Computed values

Formula; Space group; Functional; Bulk modulus [GPa]
trigonal C1 N4 Ti2 W3; P3m1; PET-MAD-S 1.6 (machine-learned potential); 274
zinc-blende SiGe; F-43m; PET-OMAD-S (machine-learned potential); 77
cubic Al4 As3 P1; P-43m; GFN1-xTB (tight binding); 69
orthorhombic Fe2 Mn1; Cmmm; MEAM (force field); 157